Computed values

crystal	symmetry	case	method	result
Y2Ge3N4O3(100)	P-421m	7.8-Å-thick slab	r2SCAN+D3(BJ)	E_vac − E_CBM 3.65 eV
Al5P4Sb	Imm2	-	MACE-MPA-0 (machine-learned potential)	average volume per atom 22.2 Å^3/atom